Simulation summary

AgAu2Ca3In3 (space group P31m), neutral Au_{In}, 27 atoms/cell / r2SCAN+D3(BJ)+SOC / mean density of states in a window of roughly ±0.4 eV centred on EF: 0.454 states/eV per atom
Au4BaIn6 (space group P-6m2), neutral Au_{In} (11-fold site), 33 atoms/cell / optB88-vdW / mean density of states in a window of roughly ±0.4 eV centred on EF: 0.360 states/eV per atom
r-Al2Ti, Zr_{Ti}, 1 out of 8 / HISS / mean density of states in a window of roughly ±0.4 eV centred on EF: 0.302 states/eV per atom
Ni4Pd5 (space group Immm), Cu_{Ni}, doped with 12.5% copper / DFT (PBEsol) / mean density of states in a window of roughly ±0.4 eV centred on EF: 1.429 states/eV per atom / spin polarization near EF: -52.09 % / total spin moment per cell: 7.945 μB / largest atomic spin magnetic moment: 0.827 μB
CoIn4Pd (space group P4/mmm) / DFT (LDA) / mean density of states in a window of roughly ±0.4 eV centred on EF: 0.582 states/eV per atom
Y4CoCu3 (space group Pmm2) / SG4 / mean density of states in a window of roughly ±0.4 eV centred on EF: 0.854 states/eV per atom
Mg2Ga (space group P31m), neutral Mg-on-Ga antisite (site 2 of 2), 54-atom cell / MS-PBEl (remark: doubtful: the cells may differ in a second way, such as a distortion that only some of them made, so their differences needn't come from the stated change) / mean density of states in a window of roughly ±0.4 eV centred on EF: 0.341 states/eV per atom
NbWS3Te (space group Pm), neutral S vacancy (site 3 of 3), 36-atom cell / rVV10 / mean density of states in a window of roughly ±0.4 eV centred on EF: 0.521 states/eV per atom
LaFe3Ge2 (space group P63/mmc), In substituting for Ge, 1 in 12 / DFT (PBEsol) / mean density of states in a window of roughly ±0.4 eV centred on EF: 0.855 states/eV per atom / spin polarization near EF: -24.62 % / total spin moment per cell: 28.58 μB / largest atomic spin magnetic moment: 2.482 μB
D022 Al3V, Co_{V}, 1 out of 9 / hybrid DFT (HSE06) / mean density of states in a window of roughly ±0.4 eV centred on EF: 0.154 states/eV per atom
ordered Zr0.5Ti0.5PdCuAl (space group P-4m2), W_{Ti}, 1 out of 4 / SOGGA / mean density of states in a window of roughly ±0.4 eV centred on EF: 0.372 states/eV per atom
purple plague (Al2Au) (space group Fm-3m), substitutional vanadium on the Au site, 1 out of 8 / hybrid DFT (HSE06) / mean density of states in a window of roughly ±0.4 eV centred on EF: 0.332 states/eV per atom
Ba2SnBi2 (space group P4/mbm), neutral Sn vacancy, 30-atom cell / rev-vdW-DF2 / mean density of states in a window of roughly ±0.4 eV centred on EF: 0.461 states/eV per atom
Te6Zr5 (space group P-3m1) / SG4 / mean density of states in a window of roughly ±0.4 eV centred on EF: 0.615 states/eV per atom
ordered Mg1.5Zn0.5IrSi (space group P3m1) / DFT (r2SCAN) / mean density of states in a window of roughly ±0.4 eV centred on EF: 0.245 states/eV per atom
Ag14SnGe (space group Amm2) / hybrid DFT (HSE06) / mean density of states in a window of roughly ±0.4 eV centred on EF: 0.255 states/eV per atom